DFT results

1. AgTe2Y (No. 113): SCAN+rVV10 volume 29.2 Å³ per atom